formula  symmetry  functional  result
SrIr3Ge2  P6/mmm  the RPA on formation and cohesion (on r2SCAN's orbitals)  cohesive energy E_coh from ACFDT-RPA 5.68 eV per atom; formation energy in the random phase approximation -0.516 eV per atom
La2 O2 Si1  I4/mmm  r2SCAN meta-GGA  maximum local magnetic moment 0.56 μ_B; saturation magnetic polarisation J_s 0.00 T; energy gain of the FM state over the most stable alternative spin configuration -35 meV per magnetic atom
Ba3FeO5  Pnma  HSE06 hybrid DFT  magnetic moment 0.0 μB per atom
Ti5Bi4  I4/m  r2SCAN+rVV10  formation enthalpy -0.3 eV per atom